Computed values

Q: What does HSE06 give for chalcopyrite CuAlTe2?
A: The calculated minimum direct energy gap is 2.27 eV.
In the lab, it shows a band gap of 2.06 eV.

Task: estimate the r²SCAN result for CaHfN2 (R-3m, #166) (NM calculation).
Answer: ρ 7.88 g/cc and E_coh per atom 6.32 eV per atom